Simulation summary

- a polycrystalline C11b WSi2 interconnect line with a 1 nm nonconducting liner, trench twice as deep as wide, 295 K, diffuse walls, no grain boundaries: LAK + a Boltzmann-Landauer line model (remark: not checked against measurements; some of the line model's inputs missed their lab checks) R/L (w<sub>trench</sub> = 12 nm) 2160 Ω/μm
- a polycrystalline fcc Cu interconnect line with a 1 nm nonconducting liner, trench twice as deep as wide, 295 K, diffuse walls, grains as long as the conductor is wide: LAK + a Boltzmann-Landauer line model (remark: not checked against measurements; some of the line model's inputs missed their lab checks; the grain boundaries' resistance may not be converged; the grain boundaries' resistance may depend on the cell) R/L (w<sub>trench</sub> = 8 nm) 1410 Ω/μm, R/L (w<sub>trench</sub> = 10 nm) 664 Ω/μm, R/L (w<sub>trench</sub> = 15 nm) 186 Ω/μm, R/L (w<sub>trench</sub> = 20 nm) 79.5 Ω/μm, R/L (w<sub>trench</sub> = 50 nm) 6.75 Ω/μm, R/L (w<sub>trench</sub> = 12 nm) 369 Ω/μm
- MnP-type NiSi polycrystalline interconnect with a 2 nm dielectric liner, trench depth = 2 × width, 295 K, diffuse wall scattering, grains as long as the line is wide: PBEsol + a Boltzmann-Landauer line model (remark: not checked against measurements; some of the line model's inputs missed their lab checks; the grain boundaries' resistance may not be converged; the grain boundaries' resistance may depend on the cell) R/L (w<sub>trench</sub> = 10 nm) 5250 Ω/μm, R/L (w<sub>trench</sub> = 15 nm) 1140 Ω/μm, R/L (w<sub>trench</sub> = 20 nm) 442 Ω/μm, R/L (w<sub>trench</sub> = 50 nm) 33.1 Ω/μm
- a polycrystalline CsCl-type IrAl interconnect line with a 1 nm nonconducting liner, trench twice as deep as wide, 295 K, diffuse walls, no grain boundaries: LAK + a Boltzmann-Landauer line model (remark: not checked against measurements; some of the line model's inputs missed their lab checks) R/L (w<sub>trench</sub> = 12 nm) 1080 Ω/μm
- a polycrystalline θ-CuAl2 interconnect line with a 0.5 nm nonconducting liner, trench twice as deep as wide, 295 K, diffuse walls, grains as long as the conductor is wide: r²SCAN + a Boltzmann-Landauer line model (remark: not checked against measurements; some of the line model's inputs missed their lab checks; the grain boundaries' resistance may not be converged) R/L (w<sub>trench</sub> = 8 nm) 2430 Ω/μm, R/L (w<sub>trench</sub> = 10 nm) 1240 Ω/μm, R/L (w<sub>trench</sub> = 15 nm) 386 Ω/μm, R/L (w<sub>trench</sub> = 20 nm) 175 Ω/μm, R/L (w<sub>trench</sub> = 50 nm) 17.2 Ω/μm
- a polycrystalline L12 Al3Sc interconnect line with a 1 nm nonconducting liner, trench twice as deep as wide, 295 K, diffuse walls, grain length three times the conductor's width: LAK + a Boltzmann-Landauer line model (remark: not checked against measurements; some of the line model's inputs missed their lab checks; the grain boundaries' resistance may depend on the cell) R/L (w<sub>trench</sub> = 12 nm) 942 Ω/μm
- polycrystalline face-centred cubic Ir wire with a 1-nm nonconductive liner, trench twice as deep as wide, 295 K, diffuse walls, grain length a third of the conductor's width: PBEsol + SOC + a Boltzmann-Landauer line model (remark: not checked against measurements; some of the line model's inputs missed their lab checks) R/L (w<sub>trench</sub> = 12 nm) 1150 Ω/μm
- polycrystalline C11b MoSi2 interconnect line with a 0.5 nm nonconducting liner, trench depth = 2 × width, 295 K, diffuse wall scattering, grains as long as the line is wide: PBEsol + a Boltzmann-Landauer line model (remark: not checked against measurements; some of the line model's inputs missed their lab checks; the grain boundaries' resistance may depend on the cell; the grain boundaries' resistance may not be converged) R/L (w<sub>trench</sub> = 8 nm) 39100 Ω/μm, R/L (w<sub>trench</sub> = 10 nm) 19000 Ω/μm, R/L (w<sub>trench</sub> = 15 nm) 5340 Ω/μm, R/L (w<sub>trench</sub> = 20 nm) 2220 Ω/μm, R/L (w<sub>trench</sub> = 50 nm) 151 Ω/μm
- polycrystalline fcc Al interconnect line with no liner, trench depth = 2 × width, 295 K, diffuse wall scattering, grains as long as the line is wide: LAK + a Boltzmann-Landauer line model (remark: not checked against measurements; some of the line model's inputs missed their lab checks) R/L (w<sub>trench</sub> = 8 nm) 947 Ω/μm, R/L (w<sub>trench</sub> = 10 nm) 507 Ω/μm, R/L (w<sub>trench</sub> = 15 nm) 166 Ω/μm, R/L (w<sub>trench</sub> = 20 nm) 76.7 Ω/μm, R/L (w<sub>trench</sub> = 50 nm) 7.43 Ω/μm
- a polycrystalline fluorite CoSi2 interconnect line with a 1 nm nonconducting liner, trench twice as deep as wide, 295 K, diffuse walls, no grain boundaries: LAK + a Boltzmann-Landauer line model (remark: not checked against measurements; some of the line model's inputs missed their lab checks) R/L (w<sub>trench</sub> = 12 nm) 724 Ω/μm
- a polycrystalline bcc Mo interconnect line with a 0.5 nm nonconducting liner, trench twice as deep as wide, 295 K, diffuse walls, grains as long as the conductor is wide: LAK + a Boltzmann-Landauer line model (remark: not checked against measurements; some of the line model's inputs missed their lab checks; the grain boundaries' resistance may not be converged) R/L (w<sub>trench</sub> = 8 nm) 2540 Ω/μm, R/L (w<sub>trench</sub> = 10 nm) 1300 Ω/μm, R/L (w<sub>trench</sub> = 15 nm) 411 Ω/μm, R/L (w<sub>trench</sub> = 20 nm) 189 Ω/μm, R/L (w<sub>trench</sub> = 50 nm) 19.1 Ω/μm
- polycrystalline bcc W interconnect line with a 2 nm nonconducting liner, trench depth = 2 × width, 295 K, diffuse wall scattering, grains as long as the line is wide: PBEsol + SOC + a Boltzmann-Landauer line model (remark: not checked against measurements; some of the line model's inputs missed their lab checks) R/L (w<sub>trench</sub> = 10 nm) 3980 Ω/μm, R/L (w<sub>trench</sub> = 15 nm) 848 Ω/μm, R/L (w<sub>trench</sub> = 20 nm) 323 Ω/μm, R/L (w<sub>trench</sub> = 50 nm) 22.5 Ω/μm
- polycrystalline face-centred cubic Ag wire with a 1-nm nonconductive liner, trench twice as deep as wide, 295 K, diffuse walls, grain length a third of the conductor's width: r²SCAN + a Boltzmann-Landauer line model (remark: not checked against measurements; some of the line model's inputs missed their lab checks; the grain boundaries' resistance may not be converged; the grain boundaries' resistance may depend on the cell) R/L (w<sub>trench</sub> = 12 nm) 560 Ω/μm
- polycrystalline C54 TiSi2 interconnect line with no liner, trench depth = 2 × width, 295 K, diffuse wall scattering, grains as long as the line is wide: PBEsol + a Boltzmann-Landauer line model (remark: not checked against measurements; some of the line model's inputs missed their lab checks) R/L (w<sub>trench</sub> = 8 nm) 3740 Ω/μm, R/L (w<sub>trench</sub> = 10 nm) 2020 Ω/μm, R/L (w<sub>trench</sub> = 15 nm) 675 Ω/μm, R/L (w<sub>trench</sub> = 20 nm) 317 Ω/μm, R/L (w<sub>trench</sub> = 50 nm) 32.8 Ω/μm
- polycrystalline face-centred cubic Rh wire with a 0.5-nm nonconductive liner, trench depth = 2 × width, 295 K, diffuse wall scattering, grains as long as the line is wide: r²SCAN + a Boltzmann-Landauer line model (remark: not checked against measurements; some of the line model's inputs missed their lab checks; the functionals differ widely on the bulk resistivity) R/L (w<sub>trench</sub> = 8 nm) 1260 Ω/μm, R/L (w<sub>trench</sub> = 10 nm) 662 Ω/μm, R/L (w<sub>trench</sub> = 15 nm) 219 Ω/μm, R/L (w<sub>trench</sub> = 20 nm) 104 Ω/μm, R/L (w<sub>trench</sub> = 50 nm) 11.8 Ω/μm
- a polycrystalline CsCl-type RuAl interconnect line with a 0.5 nm nonconducting liner, trench twice as deep as wide, 295 K, diffuse walls, grains as long as the conductor is wide: r²SCAN + a Boltzmann-Landauer line model (remark: not checked against measurements; some of the line model's inputs missed their lab checks; the grain boundaries' resistance may not be converged; a grain boundary is taken without spin, though a magnetic state lies lower; another form of a grain boundary would change it) R/L (w<sub>trench</sub> = 8 nm) 3110 Ω/μm, R/L (w<sub>trench</sub> = 10 nm) 1580 Ω/μm, R/L (w<sub>trench</sub> = 15 nm) 489 Ω/μm, R/L (w<sub>trench</sub> = 20 nm) 221 Ω/μm, R/L (w<sub>trench</sub> = 50 nm) 21.5 Ω/μm